First-principles data

BaCdSbH (P4/nmm, no. 129) by r²SCAN+rVV10 => energy of formation -0.73 eV/atom
HfMn2Al10 (Cmcm, no. 63) by r2SCAN meta-GGA => energy of formation -0.22 eV/atom
C10H4Br4N2 (Cc, no. 9) by r²SCAN+rVV10 => energy of formation 0.10 eV/atom
K3Tl4I8 (C2/m) by r²SCAN+rVV10 => energy of formation -1.01 eV/atom
Mg5NiAg2 (Pbam, no. 55) by r2SCAN meta-GGA => energy of formation -0.11 eV/atom
TbZrSb (I4/mmm, no. 139) by r²SCAN+rVV10 => energy of formation -0.96 eV/atom
Ni14RuGe (Amm2, no. 38) by r2SCAN meta-GGA => energy of formation 0.01 eV/atom
Zn4SiS6 (Cc, no. 9) by r2SCAN meta-GGA => energy of formation -0.85 eV/atom
NbRh (Pmma, no. 51) by r2SCAN meta-GGA => energy of formation -0.45 eV/atom
Ag2ZnCl5 (C2/c, no. 15) by r²SCAN+rVV10 => energy of formation -0.86 eV/atom
ErV2Al20 (Fd-3m, no. 227) by r2SCAN meta-GGA => energy of formation -0.21 eV/atom
Ca5Co3Si4O16 (P-1, no. 2) by r²SCAN+U => energy of formation -2.93 eV/atom
Fe2Co3 (C2/m) by r2SCAN meta-GGA => energy of formation -0.11 eV/atom
La2Pt4Ga3Si (P-4m2, no. 115) by r2SCAN meta-GGA => energy of formation -1.10 eV/atom
Y4Pd3Cu (Pmm2, no. 25) by r2SCAN meta-GGA => energy of formation -0.76 eV/atom
ordered Hf2In0.5Al0.5 (C2/m, no. 12) by r2SCAN meta-GGA => energy of formation -0.24 eV/atom